{"compound": "C₂H₁₃NO₁₂Se₂U", "space_group": "P1̄", "method": "r²SCAN+rVV10", "electric field gradient (EFG) V_zz at nitrogen nuclei [×10²¹ V/m²]": 1.79, "nitrogen electric field gradient (EFG) asymmetry parameter": 0.09, "N NQCC (absolute value) [MHz]": 0.886, "highest N NQR frequency [MHz]": 0.684, "electric field gradient (EFG) V_zz at uranium nuclei [×10²¹ V/m²]": 99.6, "uranium electric field gradient (EFG) asymmetry parameter": 0.34}
{"compound": "BaAgAu2Ga", "space_group": "I-4m2", "method": "DFT-r2SCAN", "electric field gradient (EFG) V_zz at gallium nuclei [×10²¹ V/m²]": -3.86, "gallium electric field gradient (EFG) asymmetry parameter": 0.00, "Ga NQCC (absolute value) [MHz]": 16.0, "highest Ga NQR frequency [MHz]": 7.99}
{"compound": "IrPd2Al3", "space_group": "P4/mmm", "method": "DFT-r2SCAN", "electric field gradient (EFG) V_zz at palladium nuclei [×10²¹ V/m²]": 2.13, "palladium electric field gradient (EFG) asymmetry parameter": 0.00, "Pd NQCC (absolute value) [MHz]": 34.0, "highest Pd NQR frequency [MHz]": 10.2}
{"compound": "RuZn3", "space_group": "I4/mmm", "method": "DFT-r2SCAN", "electric field gradient (EFG) V_zz at ruthenium nuclei [×10²¹ V/m²]": -5.10, "ruthenium electric field gradient (EFG) asymmetry parameter": 0.00, "Ru NQCC (absolute value) [MHz]": 56.7, "highest Ru NQR frequency [MHz]": 17.0}
{"compound": "Cs₄Au₃", "space_group": "I4̄3d", "method": "DFT-r2SCAN", "electric field gradient (EFG) V_zz at cesium nuclei [×10²¹ V/m²]": -2.65, "cesium electric field gradient (EFG) asymmetry parameter": 0.00, "Cs NQCC (absolute value) [MHz]": 0.220, "highest Cs NQR frequency [MHz]": 0.047}
{"compound": "BaAg₂SiTe₂Se₂", "space_group": "C2", "method": "r²SCAN+rVV10", "electric field gradient (EFG) V_zz at silicon nuclei [×10²¹ V/m²]": 0.87, "silicon electric field gradient (EFG) asymmetry parameter": 0.20, "electric field gradient (EFG) V_zz at tellurium nuclei [×10²¹ V/m²]": 38.5, "tellurium electric field gradient (EFG) asymmetry parameter": 0.75, "electric field gradient (EFG) V_zz at selenium nuclei [×10²¹ V/m²]": 23.9, "selenium electric field gradient (EFG) asymmetry parameter": 0.75}
{"compound": "HfAl₇", "space_group": "Fm3̄m", "method": "DFT-r2SCAN", "electric field gradient (EFG) V_zz at hafnium nuclei [×10²¹ V/m²]": 0.00}
{"compound": "SnAsSe₃", "space_group": "P6₃mc", "method": "r²SCAN+rVV10", "electric field gradient (EFG) V_zz at tin nuclei [×10²¹ V/m²]": -0.48, "tin electric field gradient (EFG) asymmetry parameter": 0.00, "electric field gradient (EFG) V_zz at arsenic nuclei [×10²¹ V/m²]": -1.30, "arsenic electric field gradient (EFG) asymmetry parameter": 0.00, "As NQCC (absolute value) [MHz]": 9.78, "highest As NQR frequency [MHz]": 4.89}
{"compound": "RbLiPbCl₆", "space_group": "P312", "method": "r²SCAN+rVV10", "electric field gradient (EFG) V_zz at rubidium nuclei [×10²¹ V/m²]": -2.82, "rubidium electric field gradient (EFG) asymmetry parameter": 0.00, "Rb NQCC (absolute value) [MHz]": 9.11, "highest Rb NQR frequency [MHz]": 4.55, "electric field gradient (EFG) V_zz at lithium nuclei [×10²¹ V/m²]": 0.00, "electric field gradient (EFG) V_zz at lead nuclei [×10²¹ V/m²]": -0.52}
{"compound": "Fr₂TlMo₃F₁₂", "space_group": "R3̄m", "method": "r²SCAN+U", "electric field gradient (EFG) V_zz at francium nuclei [×10²¹ V/m²]": -9.03, "francium electric field gradient (EFG) asymmetry parameter": 0.07, "electric field gradient (EFG) V_zz at thallium nuclei [×10²¹ V/m²]": 8.29, "thallium electric field gradient (EFG) asymmetry parameter": 0.01, "electric field gradient (EFG) V_zz at molybdenum nuclei [×10²¹ V/m²]": -11.0, "molybdenum electric field gradient (EFG) asymmetry parameter": 0.21}
{"compound": "Y₃NiRh₂In₃", "space_group": "P6̄2m", "method": "DFT-r2SCAN", "electric field gradient (EFG) V_zz at yttrium nuclei [×10²¹ V/m²]": -3.43, "yttrium electric field gradient (EFG) asymmetry parameter": 0.80, "electric field gradient (EFG) V_zz at nickel nuclei [×10²¹ V/m²]": 2.28, "nickel electric field gradient (EFG) asymmetry parameter": 0.00, "Ni NQCC (absolute value) [MHz]": 8.95, "highest Ni NQR frequency [MHz]": 4.47}
{"compound": "Ca₂GaIrO₆", "space_group": "P2₁/c", "method": "DFT-r2SCAN", "electric field gradient (EFG) V_zz at calcium nuclei [×10²¹ V/m²]": -2.36, "calcium electric field gradient (EFG) asymmetry parameter": 0.15, "Ca NQCC (absolute value) [MHz]": 2.33, "highest Ca NQR frequency [MHz]": 0.498, "electric field gradient (EFG) V_zz at gallium nuclei [×10²¹ V/m²]": 4.23, "gallium electric field gradient (EFG) asymmetry parameter": 0.25}